amorphous Ga-Zn-O with Ga:Zn = 5:1, Ga atom (bonded to 4 O at 1.85 to 1.87 Å), quenched sample no. 8, free of defects by r²SCAN (remark: such values missed their lab check; a learned potential made the glass) → ⁷¹Ga quadrupolar coupling constant C_Q 11.5 MHz, quadrupolar asymmetry 0.79
amorphous In-Ga oxide (In:Ga = 1:2), Ga atom (bonded to 4 O; to 5 O without the defect; 2.49 Å from the defect) at interstitial H (charge -1; as a hydroxyl; nearest metals Ga at 2.3 Å, Ga at 2.5 Å, Ga at 2.5 Å, Ga at 2.6 Å and In at 3.0 Å) by r²SCAN (remark: such values missed their lab check; a learned potential made the glass; metals trap two of the electrons, and in HSE06 such forms are almost never as stable as charge +1; includes a lasting rearrangement of the glass) → ⁷¹Ga quadrupolar coupling constant C_Q 21.2 MHz, quadrupolar asymmetry 0.22
amorphous In-Ga-Zn oxide (In:Ga:Zn = 1:4:1), Ga atom (bonded to 4 O at 1.82 to 1.88 Å) (the highest in coupling of 3 such), defect-free, quenched sample 3 by r²SCAN (remark: such values missed their lab check; a learned potential made the glass) → ⁷¹Ga quadrupolar coupling constant C_Q 20.9 MHz, quadrupolar asymmetry 0.69
amorphous Ga2O3, Ga atom (bonded to 4 O; 3.68 Å from the defect) at an O vacancy holding two H (charge 0; as two H on metals; the missing O was bonded to 3 Ga; nearest metals Ga at 1.7 Å, Ga at 2.1 Å, Ga at 2.9 Å, Ga at 3.2 Å and Ga at 3.5 Å) by r²SCAN (remark: such values missed their lab check; a learned potential made the glass) → ⁷¹Ga quadrupolar coupling constant C_Q -25.6 MHz, quadrupolar asymmetry 0.07
amorphous Ga-Zn-O with Ga:Zn = 1:1, Ga atom (bonded to 4 O; 3.50 Å from the defect) at an O vacancy holding one H (charge -1; as H on metal; the missing O was bonded to 2 Ga and 1 Zn; nearest metals Ga at 1.7 Å, Ga at 2.0 Å, Zn at 2.2 Å, Ga at 3.6 Å and Ga at 3.6 Å) by r²SCAN (remark: such values missed their lab check; a learned potential made the glass; metals trap two of the electrons) → ⁷¹Ga quadrupolar coupling constant C_Q -15.8 MHz, quadrupolar asymmetry 0.59
amorphous In-Ga oxide (In:Ga = 1:1), Ga atom (neighbours O at 1.80, 1.83, 1.84 and 2.00 Å; nearest metal Ga at 2.77 Å; 2.45 Å from the defect) at an O vacancy (charge +2; the missing O was bonded to 1 In and 2 Ga; nearest metals In at 2.2 Å, Ga at 2.4 Å, Ga at 2.8 Å, In at 2.9 Å and In at 3.4 Å) by HSE06 on r²SCAN geometries (remark: such values missed their lab check; a learned potential made the glass; includes a lasting rearrangement of the glass) → ⁷¹Ga quadrupolar coupling constant C_Q 36.6 MHz, quadrupolar asymmetry 0.19